Simulation summary

Calculations on neutral V_{Si} (site 2 of 7) in Sn₄GeSi₇ (Cm, monoclinic) (36-atom cell) with LDA yield an electronic density of states near the Fermi level (within about 0.4 eV) of 0.175 states/eV per atom.

Calculations on a Ti₃ZnAl₂(101) slab (P4/mmm, tetragonal) (10.8 Å film) with LDA yield a WF of 3.64 eV.

Calculations on a neutral N interstitial in HfTa2Nb3N6 (P-6m2) (48-atom cell, from the pure elements) with r2SCAN+SOC (remark: doubtful: it includes the strain energy of another functional's geometry) yield a formation energy of 4.37 eV.

Calculations on the (001) surface of CsVSe2 (C2/c) (5.3 Å film) with r2SCAN yield a largest atomic spin magnetic moment of 1.865 μB.

Calculations on Mg2MnGaN4 (Pmn21) with PET-OMat-S (machine-learned potential) yield a Hill shear modulus of 54.73 GPa, a polycrystalline Young's modulus (Hill) of 144.4 GPa, a Poisson's ratio (Hill) of 0.320, a vL (polycrystal) of 7.219 km s⁻¹, a shear sound speed (polycrystalline) of 3.716 km s⁻¹ and a Debye temperature from elastic wave velocities of 541.0 K.

Calculations on BaZn₂Al₅ (Immm, orthorhombic) with PBEsol yield an atomic volume of 19.6 Å³/atom.

Calculations on the (110) surface of Ni5Cu (P4/mmm) (5.2 Å film) with r2SCAN yield an average nearest-neighbor distance ⟨dNN⟩ of 2.421 Å, a slab thickness between the outermost nuclei of 3.507 Å and a smallest interatomic separation of 2.405 Å.

With MACE-MPA-0 (machine-learned potential), we obtain for IrPt₄Ni₇ (P3̄m1, trigonal) a C44 of 87.73 GPa and a Poisson's ratio (Hill) of 0.315.